First-principles data

Calculations on BaCaNi2Ru2Ge4 (space group C222) with PBEsol yield a K0 of 86 GPa.

With HISS+SOC, we obtain for CaYZn (space group Cm) a near-Fermi-level density of states (DOS, window half-width ≈ 0.4 eV) of 0.654 states/eV per atom.

Calculations on Ti2Se (space group P63/mmc) (on the lattice of Ti2S) with PBEsol (remark: without LO-TO splitting) yield an ω_max(Γ) of 387 cm^-1.

With MS-B86bl, we obtain for La3RuBi (space group R3m) a volume per atom of 32.5 Å³/atom.

With HSE06, we obtain for Ag2Pb2S3 (space group C2/m) a theoretical energy gap of 1.22 eV.

Calculations on K2TlVSe4 (space group I-42m) (+2% uniaxial strain along [001]) with PBEsol (remark: without LO-TO splitting) yield an ω_max(Γ) of 370 cm^-1.

Calculations on ScCuSi (space group P-62m) with SevenNet-l3i5 (machine-learned potential) yield a ΔHf of -0.68 eV per atom.

Calculations on Ti2ZnGa (space group P4/mmm) with r2SCAN yield a ΔHf of -0.38 eV per atom.

Calculations on MgLa2TiO6 (space group C2/m) with PBEsol yield a K0 of 160 GPa.

With EAM (force field), we obtain for Pd3Au (space group I4/mmm) (under 8 GPa pressure) (remark: without LO-TO splitting) an ω_max(Γ) of 210 cm^-1.

Calculations on Mg3ZnO4 (space group R-3m) (-1.6% strain applied along the [1-100] axis) with PET-MAD-S 1.6+D3(BJ) (machine-learned potential) yield a volume per atom of 9.2 Å³/atom.

Calculations on Sr2AgP (space group R-3m) with HSE06 yield a volume per atom of 33.9 Å³/atom.